Calculated properties

harmonic transition-state theory on optB88-vdW//rev-vdW-DF2 predicts that the reaction HfH(NH)* → HfH* + NH* on Hf/N-terminated HfN(100) (remark: the same calculation in rev-vdW-DF2 missed its lab check on barriers) has a log10(kf/s⁻¹) at 200 °C of -12.2, a log10(kf/s⁻¹) at 300 °C of -7.8, a log10(kf/s⁻¹) at 400 °C of -4.8 and a log10 of the reverse rate constant in s⁻¹ at 300 °C, per site at unit coverages of 10.8. PBEsol + Landauer transport predicts that Cu at the (310)[001] Σ5 STGB of bcc W (substitutional solute on the W site, 6.3 atoms nm⁻²) (remark: the same calculation in r2SCAN missed its lab check on pure metals' clean boundaries; the solute changed the boundary's structure; the functionals differ widely on the added resistance; may not be converged) has a segregation-induced change in GB specific resistance of 0.19 fΩ m², an area-normalized resistance of 1.21 fΩ m², a R̄ of 53.6 % and a ballistic Landauer conductance per unit area of 0.4411 ×10¹⁵ S/m². HSE06 predicts that Al-site C (CAl) in 2H-aluminium nitride (overall spin moment 0 μB when the defect charge is +1, 1 μB when it is 0) has a configuration coordinate displacement ΔQ for the +1/0 transition of 3.69 amu^½ Å and a maximum atomic displacement between charge states +1 and 0 of 0.63 Å. r²SCAN on HSE06 geometries predicts that Ga-site Mn paired with Ga-site Cd (MnGa–CdGa) in hexagonal gallium mononitride (charge -1, spin 2, about Cs symmetry, nucleus: Cd with 4 N at 2.17 to 2.22 Å, part of the defect, 3.1 Å from the atom with the most spin) (remark: the isotropic part lacks core polarization) has an isotropic hyperfine parameter a(¹¹¹Cd) of -15.4 MHz and a ¹¹¹Cd dipolar hyperfine constant A_dip (A∥ = A_iso + 2A_dip) of 0.27 MHz.